Calculated properties

Q: What does HSE06 give for Al (5 GPa) (remark: doubtful: it includes the strain energy of another functional's geometry)?
A: The ΔH relative to BCC is -115.0 meV/atom.